First-principles data

Calculations on K<sub>2</sub>Cr<sub>2</sub>HAsO<sub>10</sub> (P3<sub>2</sub>21) with r2SCAN meta-GGA yield a per-atom electron population of the occupied K(3p) states of 6.0, a DOS-weighted average of E − E<sub>VBM</sub> over occupied K 3p states of -10.39 eV, a per-atom electron population of the occupied Cr(3d) states of 3.9, a DOS-weighted average of E − E<sub>VBM</sub> over occupied Cr 3d states of -3.31 eV, a per-atom electron population of the occupied H(1s) states of 0.4 and a DOS-weighted average of E − E<sub>VBM</sub> over occupied H 1s states of -7.22 eV.
Calculations on Mg3Ni4Ge4 (Immm) with r2SCAN meta-GGA yield a per-atom electron population of the occupied Ni(3d) states of 8.9, an occupied Ni 3d band center relative to the Fermi level of -2.05 eV, a per-atom electron population of the occupied Ge(4s) states of 1.6, an occupied Ge 4s band center relative to the Fermi level of -9.16 eV, a per-atom electron population of the occupied Ge(4p) states of 3.5 and an occupied Ge 4p band center relative to the Fermi level of -3.58 eV.
With r²SCAN+rVV10, we obtain for Ga<sub>2</sub>TeSe<sub>2</sub> (I4<sub>1</sub>md) a per-atom electron population of the occupied Ga(4s) states of 1.1, a DOS-weighted average of E − E<sub>VBM</sub> over occupied Ga 4s states of -6.80 eV, a per-atom electron population of the occupied Ga(4p) states of 1.8, a per-atom electron population of the occupied Te(5s) states of 1.7, a DOS-weighted average of E − E<sub>VBM</sub> over occupied Te 5s states of -10.21 eV and a per-atom electron population of the occupied Te(5p) states of 4.3.
With r2SCAN meta-GGA, we obtain for BaZn4Sn3 (P4/mmm) a per-atom electron population of the occupied Ba(5p) states of 6.0, an occupied Ba 5p band center relative to the Fermi level of -14.01 eV, a per-atom electron population of the occupied Zn(3d) states of 10, an occupied Zn 3d band center relative to the Fermi level of -7.62 eV, a per-atom electron population of the occupied Sn(5s) states of 1.7 and an occupied Sn 5s band center relative to the Fermi level of -7.64 eV.
Calculations on lutetium gold germanide (LuAuGe) (P6<sub>3</sub>mc) with r2SCAN meta-GGA yield a per-atom electron population of the occupied Ge(4s) states of 1.4, an occupied Ge 4s band center relative to the Fermi level of -9.83 eV, a per-atom electron population of the occupied Ge(4p) states of 3.2 and an occupied Ge 4p band center relative to the Fermi level of -3.99 eV.
Calculations on yttrium chromium vanadium oxide (Y<sub>2</sub>CrVO<sub>8</sub>) (F222) with r²SCAN+U yield a per-atom electron population of the occupied O(2p) states of 4.8 and a DOS-weighted average of E − E<sub>VBM</sub> over occupied O 2p states of -3.99 eV.
Calculations on ErFe6Sn6 (Cmcm) with r2SCAN meta-GGA yield a per-atom electron population of the occupied Er(5d) states of 2.6, an occupied Er 5d band center relative to the Fermi level of -2.97 eV, a per-atom electron population of the occupied Fe(3d) states of 6.8, an occupied Fe 3d band center relative to the Fermi level of -2.90 eV, a per-atom electron population of the occupied Sn(5s) states of 1.4 and an occupied Sn 5s band center relative to the Fermi level of -8.11 eV.
With r2SCAN meta-GGA, we obtain for Co<sub>4</sub>PdGa<sub>5</sub> intermetallic (P4/mmm) a per-atom electron population of the occupied Ga(4p) states of 2.3 and an occupied Ga 4p band center relative to the Fermi level of -4.62 eV.